When cubic CaMn₃Zr₄O₁₂ (Im-3) is calculated with PBE+U, the formation energy from the elements is -3.24 eV atom⁻¹.
When ScLuO3 (R-3c) is calculated with DFT (PBEsol), the formation energy from the elements is -3.49 eV atom⁻¹.
When trigonal SrCd₂Si₂ (P-3m1) is calculated with DFT (PBEsol), the formation energy from the elements is -0.03 eV atom⁻¹.
When rhombohedral Hg₃Zn₂S₃Se₂ (R3m) is calculated with revTPSS (remark: doubtful: it includes the strain energy of another functional's geometry), the formation energy from the elements is -0.31 eV atom⁻¹.